Simulation summary

r2SCAN+rVV10 predicts that Ba2GaAsTe5 (Cmc21) has an energy above hull of 42 meV/atom, a cohesive energy of 3.61 eV/atom, a density of 5.72 g/cm³ and a formation energy with spin-orbit coupling of -1.043 eV/atom.
r2SCAN meta-GGA gives intermetallic Nb6RhGa (Pm-3) a permittivity at 633 nm (ε1) of -12 and a permittivity at 633 nm (ε2) of 33.